DFT results

HSE06 gives Mo2P3 (molybdenum phosphide) [C2/m] a theoretical band gap of 0.00 eV.
r²SCAN gives Au2In2S3Te [C2] a theoretical band gap of 1.27 eV.
r²SCAN predicts that In3Te2 (indium telluride) [R-3m] has an E_form of -0.34 eV per atom.
LDA predicts that V7Ni intermetallic [I4/mmm] has a DOS near EF (about ±0.2 eV) of 0.981 states/eV per atom.
PBEsol predicts that Mg2Ag3PdAl4 intermetallic [P1] ([100] axis strained uniaxially by +2.4%) has a mean atomic volume of 17.0 Å^3/atom.
HSE06 predicts that Fe3Co3Pd4 intermetallic [P3m1] has a DOS near EF (about ±0.2 eV) of 0.309 states/eV per atom, an electron spin polarization in an energy window around EF of -25.85 % and a largest local magnetic moment (spin contribution) of 3.471 Bohr magnetons.
r²SCAN predicts that Nb2CuAl3 intermetallic [R-3m] has a calculated density of 6.064 g/cm³, a ⟨dNN⟩ of 2.619 angstrom, a lattice constant a of 5.127 angstrom, a cell parameter along the c axis of 11.92 angstrom and an average of the 6 shortest interatomic distances from the Cu site of 2.477 angstrom.
r²SCAN gives Mg4ZnCdSe6 (magnesium zinc cadmium selenide) [C2] (remark: doubtful) an effective mass of electrons of 0.28 m₀.
PBEsol predicts that SnMgO2 [P21/m] has a mean atomic volume of 15.9 Å^3/atom.
r²SCAN predicts that a sheet of InSe has a hole effective mass (harmonic mean over directions) of 3.946 m₀.
r²SCAN gives LiSb3O8 [C2/m] (remark: doubtful) a hole effective mass (harmonic mean over directions) of 1.717 m₀.
WC gives PbSbSe2I [C2/m] (at 6 gigapascals) a theoretical band gap of 0.58 eV.
r²SCAN predicts that VCu2Ge [I4/mmm] (+2% uniaxial strain along [110]) has an average transverse strain of -0.589 %.
r²SCAN predicts that NaLi5S6 (sodium lithium sulfide) [R32] has a theoretical band gap of 0.57 eV.
PBEsol gives Sr4AgAu2Bi intermetallic [R-3m] a mean atomic volume of 29.3 Å^3/atom.
PET-OMat-S (machine-learned potential) gives ordered Co2Sn0.5Ge0.5 [Pmc21] an arithmetic mean of the Voigt and Reuss shear moduli of 63.58 GPa, a Young's modulus (Voigt–Reuss–Hill average) of 168.9 GPa, a Poisson's ratio (Voigt–Reuss–Hill average) of 0.328, a longitudinal sound velocity vl (polycrystalline) of 5.170 km/s, an isotropic aggregate VS of 2.615 km/s and a Debye temperature from elastic wave velocities of 374.0 K.
PBEsol predicts that BiVCl6 (bismuth vanadium chloride) [R-3] has a mean atomic volume of 24.1 Å^3/atom.
rSCAN gives Zr5Te4 [I4/m] a DOS near EF (about ±0.2 eV) of 0.589 states/eV per atom.
PBEsol gives Hg2Mg2SeTe3 [P3m1] a mean atomic volume of 32.6 Å^3/atom.
HSE06+D3 gives C4H5N3O5 [P-1] (+0.75% biaxial strain in the (001) plane) a theoretical band gap of 3.76 eV.
M08-HX gives LaInCu2Te4 (lanthanum indium copper telluride) [P2/m] a theoretical Eg (direct) of 2.662 eV and a median optical transition energy of 6.134 eV.
LDA gives HgInTeI [P3m1] a lowest zone-center optical phonon frequency (negative if imaginary) of 24.76 cm⁻¹.
PBEsol gives Mg2Hg3ZnS6 (magnesium mercury zinc sulfide) [P3m1] an E_form of -0.67 eV per atom.
MACE-MPA-0 (machine-learned potential) gives Li2Ba7Cd2P12O40 [P-1] (remark: without LO-TO splitting) a highest-frequency Γ mode without LO–TO splitting of 1166 cm⁻¹.